Calculated properties

DFT (PBEsol) gives a neutral Fe vacancy (site 4 of 5) in Fe14AlSi (P4/mmm) (32-atom cell) an average DOS within approximately ±0.4 eV of the Fermi level of 1.001 states/eV per atom, a DOS spin polarization near E$_F$ of 5.35 %, a total magnetization of the cell of 55.31 μ_B and a highest spin moment of any atom of 2.294 μ_B. DFT (r2SCAN) predicts that Rh on the Si site in ε-FeSi-type NiSi (1 of 16 replaced) has an average DOS within approximately ±0.4 eV of the Fermi level of 0.315 states/eV per atom. HSE03 predicts that neutral interstitial O in TaZr$_7$C$_4$N$_4$ (Pm, no. 6) (cell size N$_{atoms}$ = 32) has an average DOS within approximately ±0.4 eV of the Fermi level of 0.223 states/eV per atom. HSE12s predicts that neutral antisite Ag on the Hf sublattice in AgCo$_4$Hf (F-43m, no. 216) (cell size N$_{atoms}$ = 24) has an average DOS within approximately ±0.4 eV of the Fermi level of 0.322 states/eV per atom, a DOS spin polarization near E$_F$ of -3.11 %, a total magnetization of the cell of 30.54 μ_B and a highest spin moment of any atom of 2.192 μ_B. DFT (PBEsol) predicts that Pd$_4$YP$_2$ (P4$_2$/mnm, no. 136) has an average DOS within approximately ±0.4 eV of the Fermi level of 0.573 states/eV per atom. rev-vdW-DF2 predicts that ZrTiSe2S2 (P2/m) has an average DOS within approximately ±0.4 eV of the Fermi level of 0.242 states/eV per atom. DFT (PBEsol) gives Zr on the Nb site in NbTa$_4$Ti$_3$C$_4$ (P3m1, no. 156) (1 of 4 replaced) an average DOS within approximately ±0.4 eV of the Fermi level of 0.696 states/eV per atom. DFT (PBEsol) gives a neutral Mo vacancy in MoBa$_2$O$_4$ (I4/mmm, no. 139) (cell size N$_{atoms}$ = 35) an average DOS within approximately ±0.4 eV of the Fermi level of 0.314 states/eV per atom.